| Formula | measured | Functional | Shear modulus (Hill average) [GPa] | Young's modulus (Hill average) [GPa] | Elastic constant C11 [GPa] | Elastic constant C12 [GPa] | Elastic constant C44 [GPa] | Poisson's ratio (Hill average) |
|---|---|---|---|---|---|---|---|---|
| zinc-blende GaAs | shear modulus 47 GPa (polycrystal, 298 K), Young's modulus 116 GPa, C11 119.1 GPa, C12 53.5 GPa (293 K), C44 59.5 GPa (zinc blende, single crystal, 300 K), Poisson's ratio 0.24 | GFN1-xTB (tight binding) | 29.65 | 75.61 | 83.76 | 42.11 | 37.58 | 0.275 |